DFT results

DFT (r2SCAN) gives Au3 Mg2 Sc1 [P-3m1] a width of the hyperbolic region of 0.00 eV and a mean imaginary dielectric constant ε₂ due to interband transitions at wavelengths of 800 to 2500 nm of 45.

r2SCAN shifted to the HSE06 gap gives BaHf(AsO4)2 [P-3] a threshold energy for direct absorption of 1 per micrometer of 6.65 eV, a calculated absorption onset energy minus bandgap of 0.53 eV, a threshold energy for direct absorption of 10 per micrometer of 7.12 eV, a direct-transition absorption coefficient α(589 nm) of 0.00 per μm and an ideal solar cell efficiency η (thickness L = 0.5 μm, direct absorption) of 0.0 %.

DFT (r2SCAN) gives Ga2 Sc2 Zr1 [P4/mbm] an interband contribution to ε2 at 0.5 eV of 53, an interband contribution to ε2 at 0.75 eV of 37, an interband contribution to ε2 at 1 eV of 23, an interband contribution to ε2 at 1.25 eV of 20, an interband contribution to ε2 at 1.5 eV of 19 and an interband contribution to ε2 at 2 eV of 11.

DFT (r2SCAN) gives Ca1 Ge1 Sn1 [Cmcm] a free-carrier plasma frequency of 5.29 eV, an rms band velocity at the Fermi level of 8.24 ×10⁵ m/s, a ρλ of 15.4 ×10⁻¹⁶ Ω m², a lowest plasma frequency ωp of 3.90 eV, a largest principal plasma frequency of 6.46 eV and a ρλ product along the best axis of 10.7 ×10⁻¹⁶ Ω m².

r2SCAN+rVV10 gives As1 Ba1 S3 [Pna2_1] a Fermi-level density of states of 0.16 per eV per atom.

r2SCAN+rVV10 predicts that La1 Se4 Y3 [Pm-3m] has an E_form of -2.1 eV atom⁻¹.

DFT (r2SCAN) gives I1 Li1 O4 [P2_1/c] an elastic constant C11 of 48.6 GPa, an elastic constant C12 of 16.1 GPa, an elastic constant C13 of 21.4 GPa, an elastic constant C22 of 56.7 GPa, an elastic constant C23 of 18.1 GPa and an elastic constant C33 of 50.8 GPa.

r2SCAN+rVV10 predicts that Br2 F4 Ir1 Tl2 [C2/m] has an in-plane electron effective mass of 12 mₑ, an electron DOS effective mass of 8.9 mₑ, a Nc at 300 K of 6.7e+20 cm^-3, an energy of the next same-spin conduction band above the lowest conduction band of 1.25 eV, a separation between the spin-up and spin-down conduction band minima of 0.95 eV and a hole mass of 1.6 mₑ.